## C-type O3Sc2, Pd incorporated on the Sc sublattice, on the 8a site with 6 O neighbours at a mean 2.12 Å
r2SCAN results
nearest-neighbour Pd–O distance, charge state -3: 2.09 angstrom
off-centre displacement of the Pd atom at charge -3: 1.10 angstrom

## HfO4Zr [Cmmm], Pd incorporated on the Zr sublattice
HSE06 results
nearest-neighbour Pd–O distance, charge state 0: 2.02 angstrom
off-centre displacement of the Pd atom at charge 0: 0.00 angstrom
nearest-neighbour Pd–O distance, charge state -1: 2.03 angstrom
off-centre displacement of the Pd atom at charge -1: 0.00 angstrom
nearest-neighbour Pd–O distance, charge state -2: 2.18 angstrom
off-centre displacement of the Pd atom at charge -2: 0.00 angstrom

## cubic La2O3 [Ia-3], interstitial Pd
r2SCAN results
nearest-neighbour Pd–O distance, charge state +4: 2.07 angstrom
nearest-neighbour Pd–O distance, charge state +3: 2.09 angstrom
nearest-neighbour Pd–O distance, charge state +2: 2.10 angstrom
nearest-neighbour Pd–O distance, charge state 0: 2.05 angstrom
nearest-neighbour Pd–La distance, charge state -3: 2.67 angstrom

## ferroelectric LiO3Ta, Pd incorporated on the Ta sublattice
DD-RSH-CAM results
nearest-neighbour Pd–O distance, charge state -3: 2.15 angstrom
off-centre displacement of the Pd atom at charge -3: 0.13 angstrom
nearest-neighbour Pd–O distance, charge state -4: 2.18 angstrom
off-centre displacement of the Pd atom at charge -4: 0.11 angstrom
nearest-neighbour Pd–O distance, charge state -5: 2.04 angstrom
off-centre displacement of the Pd atom at charge -5: 1.32 angstrom